Simulation summary

Calculations on Ti5WSn2 [I4/mmm] with r2SCAN yield a Ti–Ti nearest-neighbor distance of 2.78 angstrom, a NN Ti–W separation of 2.78 angstrom and a NN Ti–Sn separation of 2.90 angstrom.
Calculations on BaMnB2O5 [P21/c] with r²SCAN+U shifted to the HSE06 gap yield a photon energy at which the direct absorption coefficient reaches 1 μm⁻¹ of 5.24 eV, a calculated optical absorption onset relative to E<sub>g</sub> of 0.97 eV, a photon energy at which the direct absorption coefficient reaches 10 μm⁻¹ of 6.65 eV, an α at 589 nm (direct transitions only) of 0.00 per μm and a limiting efficiency of a 0.5-micrometre-thick solar cell based on the direct absorption spectrum of 0.0 %.
With r2SCAN, we obtain for TaGa<sub>3</sub> [Imm2, no. 44] a Ga–Ga nearest-neighbor distance of 2.76 angstrom and a NN Ta–Ga separation of 2.77 angstrom.
With r2SCAN, we obtain for Mg<sub>4</sub>NiPt<sub>2</sub> [R-3m, no. 166] an electronic density of states at the Fermi level N(E<sub>F</sub>) of 0.37 per eV per atom.